DFT results

| compound | space group | theory | result | experimental value |
|---|---|---|---|---|
| monoclinic LiLa(CN2)2 | P21/m, #11 | G0W0 with spin-orbit coupling | calculated band gap 5.07 eV | - |
| tetragonal Ca2Pt7InP3 (114) surface | I-4m2, #119 | DFT-r2SCAN | surface energy 1.17 J/m2 | - |
| orthorhombic ScInSe3 | Cmc21, #36 | HSE06+D3 | volume 24.2 Å³/atom | - |
| In2S3 | R-3c | HSEsol | calculated least direct gap 1.81 eV; calculated band gap with spin-orbit coupling 1.55 eV; density 5.02 g/cm³; energy above competing phases 19 meV/atom | In2S3 (I41/amd): band gap 2.1 eV; In2S3 (β, I41/amd): smallest direct gap 2.0 eV (300 K, optical), density 4.613 g/cm³ (single crystal) |
| trigonal CaCu2S2 | P-3m1, #164 | optB86b-vdW | net magnetic moment 0.00 μB/atom | - |
| monoclinic Y2Al2Ge3 | C2/m, #12 | DFT-r2SCAN | ratio of the second-greatest to the greatest of the three principal plasma energies 0.86; share of sunlight that a flat surface absorbs 51 %; transmittance of daylight through a film 200 nm thick 0.00 %; plasmonic quality −ε1/ε2 at 555 nm 0.00; reflectance at 555 nm 48 %; contrast of the reflectance between polarisations at 555 nm 6 points | - |
| orthorhombic Cu2MoO4 | Fddd, #70 | r²SCAN+U | density 4.75 g/cm³ | - |
| monoclinic Lu5Re2O12 | C2/m, #12 | DFT-r2SCAN | largest atomic moment 0.23 μB; magnetisation 0.00 T; lead of parallel spins over the best other order -3 meV per magnetic atom | - |
| Ca2GeO4 | Pnma | strained cells' stresses (r²SCAN) | longitudinal modulus, as AMSET was given it 157 GPa | - |
| Tl3BS3 | P21/m | DFT-r2SCAN | density 6.57 g/cm³; energy above competing phases -17 meV/atom; cohesive energy 3.56 eV/atom | - |
| NbMn2B4 | Immm | DFT-r2SCAN | largest atomic moment 2.37 μB; magnetisation 0.88 T; size of the spin polarisation at Fermi level 26 %; lead of parallel spins over the best other order 62 meV per magnetic atom | - |
| monoclinic Na4GaAl2Si3O12Br | Cc, #9 | DFT-r2SCAN | free path beyond which half of the heat is carried at 300 K by the Boltzmann equation in r2SCAN 85.0 nm; share of the heat-carrying phonons' scattering that is by four-phonon collisions at 300 K by the Boltzmann equation in r2SCAN 19.0 % | - |
| rhombohedral Sc2SiI2 | R-3m, #166 | r²SCAN+D4 | volume 28.3 Å³/atom | - |
| CaPd2Ga | P63/mmc | revTPSS | volume 18.9 Å³/atom | - |
| monoclinic Hf3SiO8 | C2, #5 | DFT-r2SCAN | formation energy -3.57 eV/atom | - |
| monoclinic barium tetrafluoroborate | C2/m, #12 | r²SCAN+rVV10 | formation energy -3.54 eV/atom | - |
| orthorhombic ZrTi3N4 | Cmmm, #65 | r²SCAN with the coupling to phonons | Sommerfeld coefficient γ in r2SCAN, with any correction for spin-orbit coupling 14.02 mJ/(mol K²) | - |
| sulvanite-type copper tantalum selenide | - | r²SCAN+rVV10 | net magnetic moment 0.00 μB/atom | - |
| MnP-type palladium monogermanide | - | r²SCAN+rVV10 | width of the hyperbolic range of photon energy 0.00 eV; chroma C* 1; lightness L* 79; redness a* -1; yellowness b* 0.0; least plasma energy over polarisations 4.62 eV | - |
| tetragonal CaSc2Pt3 | P4/mmm, #123 | the Boltzmann equation for a metal (on r²SCAN's electron-phonon coupling, with PBEsol's spin-orbit correction) | mean free path of electrons at 300 K in r2SCAN, with any correction for spin-orbit coupling 9.8 nm; phonon-limited resistivity at 300 K in r2SCAN, with any correction for spin-orbit coupling 11.50 μΩ cm; resistivity at 300 K of a square wire 8 nm wide in r2SCAN, with any correction for spin-orbit coupling 15.2 μΩ cm; Drude lifetime of the electrons at 300 K 11.5 fs; ratio of the highest to the lowest resistivity by direction in r2SCAN, with any correction for spin-orbit coupling 1.10; phonon-limited resistivity at 300 K along the best direction in r2SCAN, with any correction for spin-orbit coupling 11.15 μΩ cm | - |
| orthorhombic Ba2CdTe3 | Pnma, #62 | r²SCAN+rVV10 | lattice thermal conductivity along a at 300 K by the Boltzmann equation in r2SCAN 0.94 W/(m K); lattice thermal conductivity along b at 300 K by the Boltzmann equation in r2SCAN 1.37 W/(m K); lattice thermal conductivity along c at 300 K by the Boltzmann equation in r2SCAN 0.80 W/(m K); free path beyond which half of the heat is carried at 300 K by the Boltzmann equation in r2SCAN 18.3 nm; mean lattice thermal conductivity with one isotope of each element at 300 K by the Boltzmann equation in r2SCAN 1.05 W/(m K); share of the heat-carrying phonons' scattering that is by four-phonon collisions at 300 K by the Boltzmann equation in r2SCAN 9.0 % | - |
| orthorhombic Ba5Bi3O | Fmmm, #69 | DFT-HSE06 | formation energy -1.49 eV/atom | - |
| Cu3SbTe4 | I-42m | DFT-r2SCAN | volume 27.9 Å³/atom | - |
| triclinic SrWN3 | P1, #1 | DFT-r2SCAN | shear modulus 60 GPa; Young's modulus 154 GPa | - |
| baddeleyite (zirconium(IV) oxide) | - | Boltzmann equation in the hybrid HSE06 | share of the lattice thermal conductivity that is tunnelling between modes at 300 K by the Boltzmann equation in HSE06 4.44 %; ratio of the best direction's lattice thermal conductivity to the worst's at 300 K by the Boltzmann equation in HSE06 1.25; lattice thermal conductivity in its worst direction at 300 K by the Boltzmann equation in HSE06 8.97 W/(m K); mean width of the phonons, as a share of their frequency, at 300 K by the Boltzmann equation in HSE06 1.62 %; mean lattice thermal conductivity in HSE06 at 300 K 10.3 W/(m K) | thermal conductivity 7.1 W/(m K) (monoclinic, ceramic, 298 K, undoped) |
| natisite-type Li2TiGeO5 | - | DFT-HSE06 | calculated least direct gap 5.84 eV | - |
| hexagonal Cr4GaAlC2 | P-6m2, #187 | r²SCAN, at 300 K with vibrations | volume at 300 K with vibrations by r2SCAN 11.46 Å³ per atom | - |
| monoclinic Rb2Zn3O4 | C2/c, #15 | DFT-r2SCAN | electronic permittivity 3.60; lowest optical vibration at Γ 63 cm⁻¹; highest vibration at Γ, with the longitudinal shift 615 cm⁻¹; lowest polar vibration 71 cm⁻¹; static birefringence 0.23 | - |
| triclinic Al11O15N | P1, #1 | DFT-HSE06 | lattice thermal conductivity in its best direction at 300 K by the Boltzmann equation in HSE06 29.90 W/(m K) | - |
| tetragonal Zr5Ni4Al | P4/m, #83 | DFT-r2SCAN | volume 17.0 Å³/atom | - |
| tetragonal In4SbTe3 | I4/mmm, #139 | a calculation of the electrons' pair interaction (RPA screening on LDA's bands) | screened Coulomb repulsion μ 0.16 | - |
| ZnSc2O4 | C2/m | r²SCANh | net magnetic moment 0.00 μB/atom | - |